{"formula": "GaS", "sg": "R3m, no. 160", "case": "(0001) biaxial strain, ε = -1.5%", "xc": "DFT-LDA", "E_strain [meV/atom]": 4.828, "average of the two in-plane principal stresses (tension taken as positive) [GPa]": -2.349}
{"formula": "HfZr3Sn2N2", "sg": "P3m1, no. 156", "xc": "DFT (r2SCAN)", "atomic volume [Å3/atom]": 17.1}
{"formula": "SrMo2SiGeC", "sg": "P4mm, no. 99", "xc": "r2SCAN+SOC", "atomic volume [Å3/atom]": 16.9}
{"formula": "Ni4ZnAs3", "sg": "P-6m2, no. 187", "xc": "DFT (r2SCAN)", "enthalpy of formation [eV/atom]": -0.23}